Formula	Space group	System	Method	Remark	Result
gaseous CuF(OH)	-	name: fluoro(hydroxo)copper	PBE0-D3(BJ)//ωB97X-D3(BJ)	not checked against measurements; the double hybrid and the other functionals disagree	vertical EA 2.67 eV; AEA 2.77 eV; vertical detachment energy of the anion 3.02 eV
gas-phase dissociative ionization e⁻ + MoF5(SMe) → MoF5⁺ + SMe + 2 e⁻	-	-	ωB97M-V//ωB97X-D3(BJ)	not checked against measurements	thermochemical reaction threshold ΔE(0 K) 11.31 eV
CH2OH on CH2CHCH2-precovered Rh(111) (3.0 CH2CHCH2/nm²)	-	1.01 nm² surface supercell	r2SCAN+rVV10//rev-vdW-DF2	the same calculation in rev-vdW-DF2 missed its lab check on clean surfaces; the slab's lower magnetic state isn't used	formation energy referenced to gas-phase CH4, H2O and H2 1.06 eV; weakening of adsorption relative to the clean surface (positive if weaker) 0.19 eV
β-Si3N4(10-10) surface terminated with 4.5 NH2 and 4.5 NH per nm²	-	band of the Si-N stretch of NH2 bonded to Si (mixed with the motion of the slab's own bonds; 3 modes per cell), 1.3 nm² supercell	r2SCAN+rVV10	not checked against measurements	infrared band strength per cell for out-of-plane polarisation 220 km/mol
monoclinic HfO2	-	Te substitutional on O (Te(O)), oxygen site having 3 hafnium neighbours, mean distance 2.08 Å, excess of spin-up over spin-down worth 0 μB at charge 0 and 1 μB at charge -1	DFT-HSE06	such values missed their lab check	relaxation energy in charge state 0, from the equilibrium geometry of charge state -1 0.91 eV; dimensionless Huang–Rhys coupling constant S for the defect relaxing in charge state 0 from its charge -1 geometry 25; effective phonon frequency ħΩ for charge state 0 in the 0/-1 configuration coordinate diagram 29 meV; effective phonon frequency ħΩ for charge state -1 in the 0/-1 configuration coordinate diagram 26 meV
H at an O vacancy site in amorphous In Zn oxide with In and Zn in the atomic ratio 1:3	-	q = +1, H–Zn = 1.69 and 1.79 Å, nearest O at 2.84 Å from H	DFT-r2SCAN	a learned potential made the glass; this method's wavenumbers just missed their lab check	highest harmonic wavenumber of H 1256 1/cm; Bader charge of H -0.46 e
adsorbate-free Cu(111)	-	reacted SiMe2Cl2 (split into C2H6ClSi (on Cu) and Cl (on Cu)), coverage 1.14 × 10¹⁴ cm⁻²	r2SCAN on r2SCAN+rVV10 geometries	other products may be lower	adsorbate-modified work function 4.53 eV
Si(110) saturated with one H on every outermost Si atom	-	reaction Si-H* + HfCl4 → Si-HfCl3* + HCl (ligand exchange on a hydrogen-ended surface), surface cell area 1.25 nm²	transition-state theory on RPBE//r2SCAN+rVV10	not checked against measurements	base-10 logarithm of the per-site rate (s⁻¹, per free site) of barrier crossing from the gas at 1 Torr and 100 °C -34.7; base-10 logarithm of the per-site rate (s⁻¹, per free site) of barrier crossing from the gas at 1 Torr and 200 °C -27.0; base-10 logarithm of the per-site rate (s⁻¹, per free site) of barrier crossing from the gas at 1 Torr and 300 °C -21.9; base-10 logarithm of the per-site rate (s⁻¹, per free site) of barrier crossing from the gas at 1 Torr and 400 °C -18.3
amorphous oxide with a metal composition of In:Ga:Zn = 1:4:1	-	Ga atom (bonded to 4 O; 3.97 Å from the defect) at interstitial H (charge -1; as a hydroxyl; nearest metals Ga at 2.4 Å, Ga at 2.5 Å, In at 2.6 Å, Ga at 2.7 Å and In at 2.9 Å)	DFT-r2SCAN	such values missed their lab check; a learned potential made the glass; metals trap two of the electrons, and in HSE06 such forms are almost never as stable as charge +1; includes a lasting rearrangement of the glass	⁷¹Ga C_Q 16.3 MHz; EFG tensor asymmetry 0.73
MnP-type PdGe	-	geometry optimized at the r²SCAN level, axis convention b < a < c	DFT-r2SCAN	-	G/A (ballistic) across (111) 0.516 ×10¹⁵ S/m²
electron-impact fragmentation of SnFCl3 gas into the cation SnCl3⁺ and the atomic anion F⁻	-	-	CCSD(T)//ωB97X-D3(BJ)	not checked against measurements	thermochemical reaction threshold ΔE(0 K) 10.01 eV
gaseous TaCl4(O2CH)	-	name: tetrachloro(formato)tantalum	binary-encounter-Bethe (BEB) theory on Hartree-Fock orbitals with an ωB97M-V threshold	not checked against measurements; Hartree-Fock's electronic state may differ from DFT's	k_iz (Maxwellian, T_e = 2 eV) 1.9e-16 m³/s; k_iz (Maxwellian, T_e = 3 eV) 2.2e-15 m³/s; k_iz (Maxwellian, T_e = 5 eV) 1.9e-14 m³/s; k_iz (Maxwellian, T_e = 10 eV) 1.1e-13 m³/s
abstraction Al(C2H5)3(g) + OH(g) → Al(CH3CH)(C2H5)2(g) + H2O(g)	-	-	PBE0-D3(BJ)//ωB97X-D3(BJ)	the same calculation in ωB97M-V missed its lab check on activation energies; the saddle lies below the separated products	ΔH‡ (298 K, doublet path, vs. separated reactants) -144.6 kJ mol⁻¹
gaseous Rh(OH)	-	name: hydroxorhodium	PBE0-D3(BJ)//ωB97X-D3(BJ)	not checked against measurements	vertical IE 8.31 eV
cod adsorbed on Si-terminated IrSi(011) (axes b < a < c)	-	cod: 1,5-cyclooctadiene	r2SCAN+rVV10//rev-vdW-DF2	the same calculation in rev-vdW-DF2 missed its lab check on binding energies	G_ads (harmonic), 10 Pa, 200 °C -0.83 eV; G_ads (harmonic), 10 Pa, 300 °C -0.51 eV; G_ads (harmonic), 10 Pa, 400 °C -0.19 eV
amorphous oxide with a metal composition of In:Ga:Zn = 4:2:3	-	Zn atom (bonded to 4 O at 1.86 to 2.12 Å), quenched, defect-free, sample ID 4	r2SCAN with semicore states	such values missed their lab check; a learned potential made the glass	⁶⁷Zn C_Q -30.2 MHz
gas-phase reaction P(NiPr2)3 → PH(NiPr2)2 + iPrN=CMe2	-	-	ωB97M-V//PBE0-D3(BJ)	not checked against measurements	H_TS − H_reactants at 298 K, single step 330.6 kJ mol⁻¹; Δ‡G (one step, 298 K, 1 bar) 325 kJ mol⁻¹; Δ‡G (one step, 500 K, 1 bar) 322 kJ mol⁻¹; Δ‡G (one step, 700 K, 1 bar) 319 kJ mol⁻¹
AlFI2(a) → AlI2(a) + F(a) on IrAl(110)-Al/Ir	-	-	optB88-vdW//rev-vdW-DF2	the same calculation in rev-vdW-DF2 missed its lab check; further bonds break past the saddle	reaction barrier measured from the adsorbed reactant 1.41 eV; E_a,app (from the gas-phase reactant) -1.68 eV
wurtzite AlN doped with 25% Sc on the cation sites	-	(0001) film, equibiaxial strain +1%, one SQS realization, cell contents Al36Sc12N48	DFT-PBEsol	not checked against measurements	longitudinal wave velocity along the c axis at constant electric displacement 8.83 km/s
dissociative attachment process e + CH2SH → H⁻ + H2CS in the gas phase	-	parent molecule: sulfanylmethyl radical	CCSD(T)//ωB97X-D3(BJ)	not checked against measurements	thermochemical reaction threshold ΔE(0 K) 1.09 eV
the gas-phase dissociative electron attachment e⁻ + CFBr2I → CFBr2⁻ + I	-	-	PBE0-D3(BJ)//ωB97X-D3(BJ)	not checked against measurements	thermochemical reaction threshold ΔE(0 K) -0.39 eV
amorphous In-Ga-Zn oxide (In:Ga:Zn = 1:2:1)	-	Zn atom (bonded to 4 O and 1 H; to 4 O without the defect; 2.05 Å from the defect) at interstitial H (charge -1; as H on metal; nearest metals Ga at 1.6 Å, Zn at 2.1 Å, Ga at 2.7 Å, Ga at 3.1 Å and Ga at 3.2 Å)	DFT-r2SCAN	not checked against measurements; a learned potential made the glass; usually not the lowest form at this charge; includes a lasting rearrangement of the glass; without the cell's charged background, about 0.2 eV higher per unit of positive charge; with the core hole its sign may differ	Zn 1s XPS binding energy shift (initial-state approximation) referenced to the mean of all Zn sites in the defect-free film 0.29 eV; Zn 1s binding energy shift without final-state effects, relative to the same atom in the absence of the defect 0.48 eV
the gas-phase reaction BCl2(OtBu) → BCl2 + OtBu	-	-	PBE0-D3(BJ)	not checked against measurements	bond-breaking enthalpy at 298 K 543.1 kJ mol⁻¹; reaction entropy ΔS_r (298 K, 1 bar) 189 J/(mol K)
addition MoOCl3(g) + NH3(g) → Mo(NH2)(OH)Cl3(g)	-	-	ωB97M-V//ωB97X-D3(BJ)	not checked against measurements	reaction enthalpy ΔH_r (298 K) -2.9 kJ mol⁻¹; ΔG_r at 1 bar and 100 °C 57.3 kJ mol⁻¹; ΔG_r at 1 bar and 200 °C 72.8 kJ mol⁻¹; ΔG_r at 1 bar and 300 °C 87.9 kJ mol⁻¹; ΔG_r at 1 bar and 400 °C 102.7 kJ mol⁻¹
wurtzite AlN with 16.7% Zn and 16.7% Si on the cation sublattice	-	(0001) film, equibiaxial strain -3%, one SQS realization (Al32Zn8Si8N48), single polarization domain	DFT (LDA)	the same calculation in r2SCAN+rVV10 missed its lab check	d33,eff of a clamped film along the film normal 1.86 pm/V
otherwise clean silicon (001)-(2×1) surface	-	reaction H* + H* → H2(g) (recombinative desorption) at the two atoms of one dimer (Ge-H and Ge-H), surface cell area 2.36 nm²	r2SCAN+rVV10	other bonds change too; the surface rearranged as it relaxed	zero-point energy difference between transition state and initial state -0.11 eV; zero-point energy correction to the reaction energy to the separated products -0.14 eV
cubic CoSi2	Fm-3m	Zr substitutional on Si (Zr(Si))	RPBE	not checked against measurements	relative formation energy of Zr (most stable site = 0) under extreme Co-rich conditions, at which a native defect forms at no energy cost 0.00 eV; relative formation energy of Zr (most stable site = 0) under extreme Si-rich conditions, at which a native defect forms at no energy cost 0.22 eV; formation energy relative to the most stable Zr site, at the midpoint of the chemical potential range 0.00 eV
adlayer of iPr-dad on Al/Ni-terminated NiAl(110)	-	1.64 nm² cell, iPr-dad: 1,4-diisopropyl-1,4-diazabutadiene	optB88-vdW//rev-vdW-DF2	not checked against measurements	average adsorption energy per adsorbate at a coverage of 0.6 nm⁻² (negative if bound) -2.24 eV; average adsorption energy per adsorbate at a coverage of 1.2 nm⁻² (negative if bound) -2.24 eV; average adsorption energy per adsorbate at a coverage of 1.8 nm⁻² (negative if bound) -2.13 eV; average adsorption energy per adsorbate at a coverage of 2.4 nm⁻² (negative if bound) -1.47 eV
clean NiSi(010) (Pnma setting, b the shortest axis)	-	Si atom (in Cl4Si2; bonded to 2 Cl and Si, and to Ni of the surface) of reacted Si2Cl6 (split into Cl4Si2 (on Ni and Si) and 2 × Cl (on Si)), coverage 0.89 × 10¹⁴ cm⁻²	RPBE ΔSCF on r2SCAN+rVV10 geometries	its lab check passed, but had no case like this; the thin slab distorts; the surface is metastable, as it has a lower form; other products may be lower	binding energy E_b of the silicon 2p3/2 level with respect to the Fermi energy after calibration to one experimental line 100.68 eV; Si 2p3/2 relative binding energy (substrate line set to zero) 1.00 eV
bare NiO(100)	-	recoil ejection of O from the surface, kick along the outward normal to the O atom, which has 5 O-Ni bonds to the surface and is outermost, 1.38 nm² cell at 0 K, one trajectory after a recoil of 7.579 eV	r2SCAN molecular dynamics	-	vertical rise Δz of O at 5.72 fs 0.54 Å; vertical rise Δz of O at 11.86 fs 1.07 Å; vertical rise Δz of O at 17.73 fs 1.52 Å; vertical rise Δz of O at 26.56 fs 2.04 Å; vertical rise Δz of O at 38.09 fs 2.57 Å; vertical rise Δz of O at 49.83 fs 3.01 Å
Rh–Rh pair (neutral atoms, isolated)	-	lowest-energy state found, ratio of the interatomic potential to the unscreened nuclear repulsion	scalar-relativistic r2SCAN	not checked against measurements	screening function χ at an internuclear separation of 0.8 Å 0.0151; screening function χ at an internuclear separation of 0.9 Å 0.00991; screening function χ at an internuclear separation of 1 Å 0.00659; screening function χ at an internuclear separation of 1.1 Å 0.00439; screening function χ at an internuclear separation of 1.2 Å 0.00292; screening function χ at an internuclear separation of 1.3 Å 0.00192
Ru(0001) slab with an ordered (2×2) overlayer of O adatoms in threefold hcp positions (¼ monolayer)	-	O atom (bonded to Ru, and to 2 Ru of the surface) of intact adsorbed RuO4, coverage 0.99 × 10¹⁴ cm⁻²	r2SCAN+rVV10	partly dissociated, with a bond stretched by over 18%; at best metastable, as a reacted form is lower	O–Ru bond length 1.94 Å; shortest O–Ru_surf bond distance 2.08 Å; maximum O–Ru bond distance to the substrate 2.09 Å; Δz above the uppermost heavy atom of the adsorbate-free surface 0.5 Å